Computed values

LaAcS3 in Pnma | r2SCAN+rVV10 | energy to give off solid S 2.90 eV per atom | mass that the first step gives off as S 3.5 %
ThNiAl in P-62m | r2SCAN | density 9.10 g/cm³ | energy above competing phases -63 meV/atom | cohesive energy 5.33 eV/atom | states at Fermi level 0.37 per eV per atom
Na2Sr3Si5 in Cmcm, #63 | PBE | volume 27 Å³/atom
V2O5 in C2/m, #12 | DD-r2SCANH | calculated band gap 4.4 eV; vs lab value: V2O5 (Pmmn): band gap = 2.34 eV
Pb2ZnMoO6 in Cm, #8 | HSE06 | calculated band gap 2.6 eV
Ca2MnCl6 in C2/m | r2SCAN+U (remark: the magnetic order is undecided) | net magnetic moment 0.6 μB/atom
CsKAu2 in Fm-3m | r2SCAN | volume 35 Å³/atom
MoSCl in P-1, #2 | HSE06 | calculated band gap 1.3 eV
Ba2Ag2NiO2S2 in I4/mmm, #139 | r2SCAN | calculated least direct gap 0.83 eV
K2Pt3Sb in P-1, #2 | r2SCAN+rVV10 | net magnetic moment 0.0 μB/atom
LaCrS3 in Cmcm | r2SCAN | density 4.74 g/cm³ | cohesive energy 5.02 eV/atom; vs lab value: LaCrS3 (triclinic): density = 4.24 g/cm³ (single crystal, X-ray density)
K2NiI6 in Fm-3m, #225 | HSE06 | calculated band gap 0.0 eV
CsU2O6 in Imma, #74 | r2SCAN+U | net magnetic moment 0.0 μB/atom
Ac2CuFeO6 in R-3, #148 | r2SCAN+U | formation energy -2.6 eV/atom
TlHgF3 in Pm-3m | PBE | formation energy -1.5 eV/atom
Ru2CrSi in Fm-3m, #225 | PBE | density 9.07 g/cm³ | energy above competing phases -95 meV/atom | cohesive energy 5.97 eV/atom
IrTe6Br3 in R-3c, #167 | r2SCAN+D4 | volume 31 Å³/atom
CrB3C in Pmn21, #31 | r2SCAN | volume 7 Å³/atom
Ca2PF in Pmmn, #59 | the RPA on formation and cohesion (on PBEsol's orbitals) | formation energy by the RPA -2.30 eV per atom | cohesive energy by the RPA 4.04 eV per atom
Zr2RhIrSn2 in P-4m2, #115 | r2SCAN | formation energy -0.8 eV/atom
CsCr3O8 in C2/m | r2SCAN | formation energy -2.1 eV/atom
Sc2Fe3Be in P63/mmc, #194 | r2SCAN | density 5.25 g/cm³ | energy above competing phases 59 meV/atom | cohesive energy 4.41 eV/atom | states at Fermi level 0.44 per eV per atom
Na2NiP in P4/nmm, #129 | r2SCAN | volume 21 Å³/atom
AgNiF3 in C2/m | r2SCAN+U | density 5.83 g/cm³ | energy above competing phases 18 meV/atom
LaAlF6 in R-3m | HSE06 | calculated least direct gap 8.69 eV | density 5.01 g/cm³ | energy above competing phases 54 meV/atom
PBrCl2 in P-1, #2 | r2SCAN+D4 | net magnetic moment 0.0 μB/atom
ZrPtGa in P-62c, #190 | r2SCAN | volume 18 Å³/atom
B35 CoSn | PBE | net magnetic moment 0.0 μB/atom
SrRuF5 in C2/c, #15 | r2SCAN | formation energy -2.9 eV/atom
RbPF6 in R-3 | r2SCAN | calculated band gap 8.6 eV
BaAuGe3 in I4mm, #107 | r2SCAN | net magnetic moment 0.0 μB/atom
Ti2WOs3Si3 in Cm, #8 | PBE | volume 14 Å³/atom